First-principles data

According to PET-MAD-S 1.6 (machine-learned potential), BeTlBr3 [#12] has a lowest optical phonon at the zone centre (negative if imaginary) of 20.35 cm⁻¹.